DFT results

formula	symmetry	system	functional	QTAIM charge of H at the energetically most favorable site in the fault [e]	distance between hydrogen and its closest atom at the energetically most favorable site in the fault [Å]	QTAIM charge of H at a site remote from the fault [e]	d_NN(H) far from the fault [Å]	relaxation volume far from the fault [Å^3]
cubic Pt	Fm3̄m, cubic	H interstitial at the (111) intrinsic stacking fault	DFT (r2SCAN)	-0.02	1.75	-0.06	1.805	4.0